{"compound": "β-W(110) on CdZnTe2(112) [zincblende (110)]", "method": "r2SCAN+rVV10", "remark": "this method failed a lab check: work of separation", "work of separation [J/m²]": 2.18}